Calculated properties

1. GeNiPtSi (space group Pmn21, orthorhombic), (100) surface plane, d_slab = 3.5 Å: GGA-PBE density of states within about 0.2 eV of the Fermi level 0.570 states/eV per atom
2. TiAu2 (space group I4/mmm), (110) surface, 7.2 Å film: DFT-LDA density of states within about 0.2 eV of the Fermi level 0.918 states/eV per atom, largest spin moment on one atom 0.004 μB
3. C3HfNbTa (space group Imm2, orthorhombic), (010) surface plane, d_slab = 6.7 Å: r²SCAN+D3(BJ) density of states within about 0.2 eV of the Fermi level 0.234 states/eV per atom
4. BiSe4Ta (space group P2/m, monoclinic), isolated sheet, 1L: DFT-LDA density of states within about 0.2 eV of the Fermi level 0.185 states/eV per atom
5. Ru2TaV (space group P4/mmm, tetragonal), (110) surface plane, d_slab = 6.2 Å: DFT-LDA density of states within about 0.2 eV of the Fermi level 1.036 states/eV per atom
6. Al3In (space group P63/mmc, hexagonal), (0001) surface plane, d_slab = 5.1 Å: RPBE (remark: doubtful) density of states within about 0.2 eV of the Fermi level 0.506 states/eV per atom
7. body-centered cubic molybdenum, (110) surface plane, d_slab = 13.4 Å: LDA (VWN) density of states within about 0.2 eV of the Fermi level 0.841 states/eV per atom
8. titanium aluminide (space group P-6m2, hexagonal), (11-20) surface plane, d_slab = 5.7 Å: r2SCAN meta-GGA density of states within about 0.2 eV of the Fermi level 0.509 states/eV per atom
9. TiNbGe2 (space group Cmmm): PW91 density of states within about 0.2 eV of the Fermi level 0.583 states/eV per atom
10. Al3Ni2Ti (space group P-3m1, trigonal), (10-10) surface plane, d_slab = 9.7 Å: r²SCAN+rVV10 density of states within about 0.2 eV of the Fermi level 0.690 states/eV per atom
11. CIn2N (space group R-3m, rhombohedral), (11-20) surface plane, d_slab = 10.0 Å: GGA-PBE density of states within about 0.2 eV of the Fermi level 0.582 states/eV per atom
12. GePt2Si (space group P21/m, monoclinic): DFT-LDA density of states within about 0.2 eV of the Fermi level 0.249 states/eV per atom
13. NbO2 (space group C2/m), (100) surface, 6.1 Å film: r2SCAN meta-GGA density of states within about 0.2 eV of the Fermi level 0.521 states/eV per atom
14. AlRu, thin film exposing the (110) face, thickness ≈ 8 Å: PW91 density of states within about 0.2 eV of the Fermi level 0.864 states/eV per atom
15. IrCo (space group R-3m), (11-20) surface, 5.3 Å film: GGA-PBE (remark: not the ground state) density of states within about 0.2 eV of the Fermi level 1.554 states/eV per atom, spin polarisation near the Fermi level -16.25 %, largest spin moment on one atom 1.817 μB
16. CoGeNiSi (space group Pmc21, orthorhombic), (010) surface plane, d_slab = 17.2 Å: DFT-LDA density of states within about 0.2 eV of the Fermi level 0.349 states/eV per atom